Computed values

a Ga dangling bond (backed by three N) with added NH2 near the interface of HfO2 on GaN(0001), 0.7 Å into the GaN from interface 1, the Ga face, (0001), of GaN against HfO2 by HSE06 (remark: one site in one model; the site was built around H, so may be tight; a lower structure may be missing; the passivant also bonds to other atoms; its depth differs with its charge; not checked against measurements) → E_B vs. free NH2 radical, positive if bound, constant charge 0 4.18 eV, E_b (positive = bound) vs. free NH2 radical, E_F = E_VBM of GaN 2.92 eV, NH2 binding energy vs. the free radical, positive when bound, E_F at GaN mid-gap 2.91 eV, binding energy (positive if bound) relative to a free NH2 radical, Fermi level at the CBM of GaN 4.18 eV
wurtzite zinc oxide, Li_i-Ag_Zn complex, charge +1, spin 1/2, about Cs symmetry, nucleus: Zn with 4 O at 1.94 to 2.03 Å, 2.79 Å from the atom with the most spin by HSE06 (remark: the isotropic part lacks core polarization) → ⁶⁷Zn HFC tensor eigenvalue of least magnitude -8.46 MHz, intermediate-magnitude principal value of the ⁶⁷Zn hyperfine tensor -10.1 MHz, ⁶⁷Zn principal hyperfine coupling constant (largest in magnitude) -12.9 MHz
h-boron nitride [P63/mmc], H_i-Mg_B complex, at the measured lattice, charge 0, atom: Mg with 4 N at 1.91 to 2.16 Å and 1 H at 2.00 Å, part of the defect by r2SCAN → ground-state partial charge on magnesium from Bader analysis 1.62 e
a Ga dangling bond (backed by three N) with added Br near the interface of SiO2 on the polar faces of GaN, 0.7 Å into the GaN from interface 1, the Ga face, (0001), of GaN against SiO2 by HSE06 (remark: one site in one model; the site was built around H, so may be tight; a lower structure may be missing; the passivant also bonds to other atoms; not checked against measurements) → binding energy of Br in the p-type limit (E_F at the GaN VBM, free-atom reference, positive if bound) 1.17 eV
the reaction Ir(EtCp)(CO)2* → Ir(CO)2* + (EtCp)* on Ir(111) precovered with 1.9 (EtCp) per nm², 1.61 nm² cell by optB88-vdW//rev-vdW-DF2 (remark: the same calculation in rev-vdW-DF2 missed its lab check on clean surfaces' barriers; an adsorbate's ring lies on the surface, and has nearly left its metal; the barrier may be too high, as the path starts above the reactants' lowest state) → barrier height from the adsorbed reactant to the transition state 0.77 eV
bare Cu2O(111), ordered monolayer of the carboxylic acid C5H10O2 (R-COOH → RCOO* + H*, R = butyl, H* on a surface anion), 4.84 molecules per nm², 3 per cell by rev-vdW-DF2 (remark: this kind of calculation missed its lab check; such tilts were far too large; a non-stoichiometric surface may be more stable; not every molecule is bonded to the surface; protons moved, so the layer isn't quite the equation's product; includes a rearrangement of the surface) → average inclination of the tails to the substrate normal 44.3 degrees
pre-reaction complex of the gas-phase ligand exchange ZrH2F2 + AlH3 → ZrH3F + AlH2F, singlet state by ωB97X-D3(BJ) → Mayer bond order of the additional H–Al bond between the two reactants 0.68, total Hirshfeld charge of the reactant 1 fragment -0.10 e
h-BN monolayer, free-standing, with a 21.8° tilt grain boundary of 5- and 7-membered rings with like-atom N-N bonds, and one V atom by HSE06+rVV10 on r²SCAN+rVV10 geometries (remark: not checked against measurements; a trap on the path costs more to leave; from below, a trap on the path costs more to leave) → E_a for penetration of the sheet from above, from the landing site 0.99 eV, penetration barrier from below, relative to the landing site 0.97 eV